Calculated properties

Ga2SbAs (space group Cmmm) by r2SCAN meta-GGA => volume 27 Å³ per atom
Co3AgCu4 (space group Cm) by SOGGA => D(E) averaged from about 0.2 eV below to about 0.2 eV above EF 0.884 states/eV per atom, spin polarisation of the electronic states near the Fermi level -59.66 %, largest local spin magnetic moment μ_spin 1.674 μ_B
LaYAl2O6 (space group Imm2), -1.6% uniaxial strain along [100] by r2SCAN meta-GGA (remark: doubtful) => hole conductivity effective mass (directional harmonic mean) 1.024 mₑ
BeCd₂SSe₂ (space group Cm, #8) by r2SCAN meta-GGA => hole conductivity effective mass (directional harmonic mean) 0.365 mₑ, arithmetic mean of the Voigt and Reuss shear moduli 23.72 GPa, Young's modulus E in the Hill approximation 63.07 GPa, Poisson's ratio (Voigt–Reuss–Hill average) 0.329, vL (polycrystal) 4.300 km/s